Pb₈S₂Se₃Te₃ in Pmm2 was studied in HSE06@PBE, where its calculated smallest direct gap equals 0.825 eV.